Simulation summary

cubic ordered Mo0.875W0.125 (Im-3m), neutral molybdenum-on-tungsten antisite (Mo_{W}), 32-atom cell by rSCAN => average DOS within approximately ±0.4 eV of the Fermi level 0.600 states/eV per atom
rock-salt LaS by PBE => average DOS within approximately ±0.4 eV of the Fermi level 0.467 states/eV per atom
trigonal Pd2Si (P31m), neutral vacant silicon site (Va_{Si}) (site 1 of 2), 27-atom cell by LDA => average DOS within approximately ±0.4 eV of the Fermi level 0.339 states/eV per atom
hexagonal Mo2TiWS8 (P-6m2), neutral hydrogen interstitial defect (H_{i}), 36-atom cell by GFN1-xTB (tight binding) => average DOS within approximately ±0.4 eV of the Fermi level 0.460 states/eV per atom
tetragonal Sr3RbAsSe2 (P4/mmm), tin at the arsenic position (Sn_{As}), 1 in 4 by PBEsol => average DOS within approximately ±0.4 eV of the Fermi level 0.331 states/eV per atom
trigonal WMoCSi (P31m) by SCAN => average DOS within approximately ±0.4 eV of the Fermi level 0.400 states/eV per atom
HfZrN2 (P4/mmm) by revPBE => average DOS within approximately ±0.4 eV of the Fermi level 0.326 states/eV per atom, mixing enthalpy with respect to Fm-3m HfN and Fm-3m ZrN 1.724 meV atom⁻¹
PdNiSi2 (Pmm2), C substituting for Si (next to 2 Ni, 4 Pd and 4 Si), 6.25% C by r²SCAN => average DOS within approximately ±0.4 eV of the Fermi level 0.279 states/eV per atom